CrTaO₄ (chromium tantalate) [I4₁md], pair: Cr Ta | a learned potential | lowest two-atom swap energy from a machine-learned potential (MLIP-relaxed cells, no DFT relaxation) 0.16 eV | E(lowest other ordering) − E(crystal) from an ML potential (ML-relaxed cells without DFT relaxation, smallest cells only unless clearly negative in another) -6 meV/atom
Ag4Zn4Sn3O12 [R3m], pair: Sn Zn | a learned potential | lowest two-atom swap energy from a machine-learned potential (MLIP-relaxed cells, no DFT relaxation) 1.90 eV | E(lowest other ordering) − E(crystal) from an ML potential (ML-relaxed cells without DFT relaxation, smallest cells only unless clearly negative in another) 131 meV/atom